DFT results

Q: What does PET-OMAD-S (machine-learned potential) give for Na<sub>2</sub>CdSnSe<sub>4</sub> in C2/m, no. 12 (under biaxial strain of -2.25% in the (010) plane, other dimensions fixed)?
A: The energy relative to the unstrained cell is 7.084 meV/atom and the mean in-plane stress, positive in tension is -2.238 GPa.

Q: What does PBE+U give for KMnGaF<sub>6</sub> in Imma, no. 74?
A: The lattice constant a is 7.382 Å, the lattice constant b is 7.543 Å and the lattice constant c is 10.57 Å.

Q: What does PBE+D3(BJ) give for alpha-berlinite AlPO<sub>4</sub> (remark: doubtful)?
A: The hole mass (harmonic mean over directions) is 4.003 m_e.

Q: What does GGA-PBEsol give for Pb2ZrTiO6 in P4mm (+1.6% uniaxial strain along [100])?
A: The calculated smallest direct gap is 2.666 eV.

Task: estimate the r²SCAN result for GeSi<sub>3</sub>O<sub>8</sub> in C2, no. 5 (remark: doubtful: it includes the strain energy of another functional's geometry).
Answer: energy of formation -2.7 eV/atom

Q: What does GFN1-xTB (tight binding) give for 2H-WSSe (-1% equibiaxial strain in (0001))?
A: The volume is 17 Å³/atom.

Task: estimate the PBE+D3(BJ) result for pyrite-type PtAs<sub>2</sub>.
Answer: longitudinal speed of sound in a polycrystal 5.061 km/s, transverse speed of sound in a polycrystal 2.914 km/s and elastic Debye temperature 368.1 K
As measured, it has a Debye temperature of 325 K (approximate).

Q: What does r²SCAN give for NbPt2Si3 in Pmc21?
A: The density of states within about 0.4 eV of the Fermi level is 0.291 states/eV per atom.

Q: What does GGA-PBE give for KLaTi2O6 in Amm2 (+2% uniaxial strain along [001], other dimensions held) (remark: without LO-TO splitting)?
A: The top optical phonon is 697 cm-1.

Q: What does GGA-PBEsol give for CrMoAl<sub>8</sub> in C2/m, no. 12?
A: The density of states within about 0.2 eV of the Fermi level is 0.413 states/eV per atom, the spin polarisation near the Fermi level is -4.23 % and the largest spin moment on one atom is 0.559 μB.

Task: estimate the MS2 result for MgSc2S4 in Fd-3m (started as I-42d) (remark: doubtful: it includes the strain energy of another functional's geometry).
Answer: energy of formation -2.0 eV/atom

Task: estimate the HSE06@PBE result for CsKTeCl6 in F-43m.
Answer: calculated band gap 3.5 eV

Q: What does GGA-PBE give for Sc2CO in P-6m2?
A: The volume is 14 Å³/atom.

Q: What does GGA-PBE give for In<sub>2</sub>LiGe in F-43m, no. 216?
A: The energy of formation is 0.0 eV/atom.

Task: estimate the GGA-PBE result for TiPt7Si5Ge3 in Pm.
Answer: energy of formation -0.5 eV/atom

Task: estimate the vdW-DF-C09 result for Mg<sub>7</sub>Li in P-6m2, no. 187 (-1% equibiaxial strain in (0001)).
Answer: volume 22 Å³/atom